DFT results

Task: estimate the r²SCAN+rVV10 result for HfO2 in the orthorhombic Pbcn structure with 3.12% Pb on the cation sublattice and 1.56% charge-compensating vacancies on the O sublattice (stress-free, one quasi-random Hf31PbO63 cell) (remark: not checked against measurements).
Answer: shortest edge of the pseudocubic cell 4.910 Å, middle edge of the pseudocubic cell 5.209 Å and longest edge of the pseudocubic cell 5.708 Å

Q: What does r²SCAN give for Ce-doped orthorhombic Pbcn HfO2 with 6.25% of cation sites doped (clamped to the polar phase's (001) plane at +2% biaxial strain, in its own lowest orientation, one quasi-random Hf30Ce2O64 cell) (remark: not checked against measurements)?
A: The shortest edge of the pseudocubic cell is 5.159 Å, the middle edge of the pseudocubic cell is 5.374 Å and the longest edge of the pseudocubic cell is 5.551 Å.